Computed values

Q: What does AM05 give for the Cd_Zn defect in lithium niobate-type ZnGeO3 (1 in 8)?
A: The theoretical widest gap near the Fermi level is 1.619 eV and the theoretical gap between filled and empty levels is 1.619 eV.

Task: estimate the DD-RSH-CAM result for Se substituting for S (site 2 of 5) in In2SnS5 (space group P1) (1 in 20).
Answer: theoretical widest gap near the Fermi level 3.157 eV and theoretical gap between filled and empty levels 3.157 eV

Task: estimate the HSE06 result for Sb substituting for As (site 5 of 7) in In7GaPAs7 (space group P1) (1 in 14).
Answer: theoretical widest gap near the Fermi level 0.560 eV and theoretical gap between filled and empty levels 0.560 eV

Q: What does HSE06+D3(BJ) give for orthorhombic ReCl2Br2 (space group Immm, orthorhombic)?
A: The theoretical widest gap near the Fermi level is 2.151 eV, the theoretical gap between filled and empty levels is 2.151 eV and the largest spin moment on one atom is 1.380 μB.